First-principles data

the AuYGe(11-20) surface in No. 186 (4.4 Å thin film) was studied in DFT-PBEsol, where its surface energy γ equals 1.39 J/m^2.
When NbC (Fm-3m) is measured, the mean surface energy is 2.35 J/m². the rock-salt niobium carbide(001) surface in No. 225 (17.7 Å thin film) was studied in DFT (LDA), where its surface energy γ equals 1.80 J/m^2.